Task: estimate the PET-OMAD-S (machine-learned potential) result for FeSbAs [Pmn21] (-1% biaxial strain in the (001) plane) (remark: without LO-TO splitting).
Answer: maximum zone-center phonon frequency (no LO-TO splitting) 315 cm⁻¹

Task: estimate the r2SCAN result for a sheet of S$_{4}$SnZr.
Answer: conduction band minimum below the vacuum level 6.3 eV

Task: estimate the HSE06@PBE result for ZrSn2S6 [C2/m] (-2.25% biaxial strain in the (001) plane, other dimensions held).
Answer: computed band gap 1.7 eV

Q: What does r2SCAN give for Al$_{2}$CaO$_{6}$Ti [R32] (remark: doubtful)?
A: The orientationally averaged effective hole mass (harmonic average) is 1.039 m0.

Task: estimate the vdW-DF-C09 result for CoNbSe$_{4}$ [P$\bar{6}$m2].
Answer: volume per atom 19 Å³/atom

Q: What does PET-OMat-S (machine-learned potential) give for Ge$_{2}$HfMn$_{6}$Sn$_{4}$ [P6/mmm]?
A: The formation energy per atom is -0.2 eV atom⁻¹.

Task: estimate the PBEsol+U result for SSeZn$_{2}$ [P$\bar{4}$m2] (+2.4% biaxial strain in the (110) plane).
Answer: volume per atom 20 Å³/atom

Task: estimate the MACE-MPA-0 (machine-learned potential) result for Cd$_{2}$CuGaSe$_{4}$ [Cm].
Answer: G$_{VRH}$ 15.29 GPa, VRH Young's modulus 41.08 GPa, Hill-averaged Poisson ratio 0.344, polycrystalline P-wave velocity 3.481 km/s, transverse wave speed c$_{T}$ in a polycrystalline solid 1.699 km/s and θ$_{D}$ from elastic constants 190.8 K

Q: What does r2SCAN give for hydrophilite (calcium dichloride) (+2.4% biaxial strain in the (010) plane, other dimensions held)?
A: The computed band gap is 5.9 eV.
In the lab, unstrained CaCl2 (Pnnm) shows a band gap of 10.5 eV (single crystal, XPS and quantum yield).

Task: estimate the PBE result for CN$_{2}$Nb$_{3}$ [C2/m] (-2.25% biaxial strain in the (001) plane).
Answer: volume per atom 11 Å³/atom

Q: What does MACE-MPA-0 (machine-learned potential) give for merenskyite (palladium ditelluride) (+1% biaxial strain in the (0001) plane) (remark: without LO-TO splitting)?
A: The maximum zone-center phonon frequency (no LO-TO splitting) is 151 cm⁻¹.

Task: estimate the r2SCAN result for Rb2CoNiF6 [P4/mmm].
Answer: net magnetic moment μ 0.0 μB/atom

Q: What does PET-OMAD-S (machine-learned potential) give for Ga2PAs [P3m1]?
A: The G$_{VRH}$ is 40.14 GPa, the VRH Young's modulus is 101.1 GPa, the C$_{11}$ is 131.0 GPa, the C$_{12}$ is 51.05 GPa, the C$_{13}$ is 29.64 GPa and the C$_{33}$ is 148.6 GPa.

Task: estimate the PBEsol result for HfGeO$_{4}$ (hafnium germanate) [P$\bar{4}$2$_{1}$m] (on the lattice of HfTiO4) (remark: without LO-TO splitting).
Answer: maximum zone-center phonon frequency (no LO-TO splitting) 762 cm⁻¹

Q: What does GW (G0W0 from PBEsol) give for BaMg$_{2}$P$_{2}$ [P$\bar{3}$m1] (+0.75% biaxial strain in the (0001) plane)?
A: The computed band gap is 1.8 eV.

Q: What does HSE06 give for a sheet of GeSb$_{2}$Te$_{4}$ (GST-124)?
A: The computed band gap is 1.1 eV.